Simulation summary

r²SCAN predicts that Sc5Si2Te2 (No. 64) has a saturation magnetization of 0.12 T and a spin polarization at the Fermi level of -6 %.

r²SCAN+U predicts that Ba2LaMoO6 (No. 14) has a saturation magnetization of 0.073 T.

r²SCAN predicts that ScRuRhSb (No. 216) has a saturation magnetization of 0.18 T and a spin polarization at the Fermi level of 97 %.

r²SCAN predicts that ScZr2Au3 (No. 65) has a saturation magnetization of 0.13 T and a spin polarization at the Fermi level of 13 %.

r²SCAN gives Hf2Co7 (No. 69) a saturation magnetization of 0.98 T and a spin polarization at the Fermi level of -58 %.

r²SCAN predicts that VCr3Mn4 (No. 47) has a saturation magnetization of 0.28 T and a spin polarization at the Fermi level of 41 %.

r²SCAN gives Rb3TaF7 (Cm) a saturation magnetization of 0.054 T.

r²SCAN predicts that SrLa2Co (No. 166) has a saturation magnetization of 0.021 T and a spin polarization at the Fermi level of 33 %.